DFT results

r²SCAN predicts that monoclinic NaInSi₂O₆ [C2/c] has a r2SCAN electronic dielectric constant of 2.87.
r²SCAN+U predicts that cubic Ni₄TiGeO₈ [F4̄3m] has a mass density of 5.62 g/cm³ and an energy above the convex hull of competing phases of 2 meV/atom.
r²SCAN+rVV10 predicts that a (112̄0)-oriented surface of rhombohedral ZnInAsS [R3m] has a surface formation energy of 0.5 J/m2.
r²SCAN+rVV10 predicts that the (10-1) surface of Tl2ThSe3 [P21/m] has a surface formation energy of 0.2 J/m2.
HSE06 predicts that LaCuTeSe [P21/c] has a computed band gap Eg of 1.0 eV.
r²SCAN+rVV10 predicts that the (11-4) surface of CdIn4Sb4Se [Cm] has a surface formation energy of 0.5 J/m2.
the study of doping limits (r²SCAN+rVV10, against HSE06's band edges) predicts that CuIn5Te8 [C2] has an n-type dopability limit below the conduction-band minimum (CBM) of 0.034 eV and a p-type dopability limit above the valence band edge of 0.15 eV.
r²SCAN predicts that tetragonal LaHfPt [P4/nmm] has a mass density of 11.16 g/cm³, an energy above the convex hull of competing phases of -45 meV/atom, a cohesive energy Ec of 6.25 eV/atom and a D(EF) of 0.75 per eV per atom.
r²SCAN predicts that HfZr4N5 [I4/m] has a shear modulus μ of 157 GPa and a modulus of elasticity of 393 GPa.
r²SCAN gives a (116)-oriented surface of monoclinic Pb₅Cu₁₀Hg₃Zn₂S₂₀ [C2] a surface formation energy of 0.3 J/m2.
r²SCAN+rVV10 gives tetragonal CdSn₂As₂ [I4₁/amd] a magnetic moment per atom of 0.0 Bohr magnetons per atom.
r²SCAN predicts that tetragonal Fe₃Co₇ [P4/mmm] has a mean atomic volume of 11 Å³/atom.
G0W0 with spin-orbit coupling gives RbSr2Nb3O10 [P4/mmm] a computed band gap Eg of 3.3 eV.
r²SCAN predicts that a neutral missing calcium atom in orthorhombic Ca₂Pd₄Ge₃ [Cmce] has a change in total supercell magnetisation on introducing a vacancy of 0.00 μB.
r²SCAN gives SrZrGe2O7 [P21/c] a mass density of 4.62 g/cm³, an energy above the convex hull of competing phases of 13 meV/atom and a cohesive energy Ec of 5.85 eV/atom.
r²SCAN gives orthorhombic DyHf₄O₂N₄ [Cmcm] a mass density of 11.89 g/cm³, an energy above the convex hull of competing phases of 302 meV/atom and a D(EF) of 0.26 per eV per atom.